According to mBEEF, PtPdGe (P6_3mc, hexagonal) has a mean density of states in a window of roughly ±0.2 eV centred on EF of 0.334 states/eV per atom.

At the LDA level, the (110) ZnNb2Hf2 surface (I4/mmm, tetragonal) (slab thickness = 9.4 Å) shows a mean density of states in a window of roughly ±0.2 eV centred on EF of 1.025 states/eV per atom.

According to BEEF-vdW, the (101) surface of Hf4CuGa (P4/mcc) (8.1 Å film) has a mean density of states in a window of roughly ±0.2 eV centred on EF of 1.020 states/eV per atom.

According to optPBE-vdW, the (100) In2Pd3As surface (Cmc2_1, orthorhombic) (slab thickness = 11.6 Å) has a mean density of states in a window of roughly ±0.2 eV centred on EF of 0.544 states/eV per atom.